DFT results

At the DFT (r2SCAN) level, interstitial hydrogen in amorphous indium gallium zinc oxide (In:Ga:Zn = 1:3:6) (sample #4 (154 atoms), Fermi level at the CBM, relative to ½H₂) (remark: a learned potential made the glass; the activation energy is too high, to judge by measurements) shows a formation plus migration energy for long-range diffusion, from the lowest-energy site, charge state +1 of 0.16 eV.

According to DFT (r2SCAN), interstitial hydrogen in amorphous indium gallium zinc oxide (In:Ga:Zn = 3:1:2) (sample #2 (168 atoms), Fermi level at the CBM, relative to ½H₂) (remark: a learned potential made the glass; the activation energy is too high, to judge by measurements) has a formation plus migration energy for long-range diffusion, from the lowest-energy site, charge state +1 of -0.17 eV.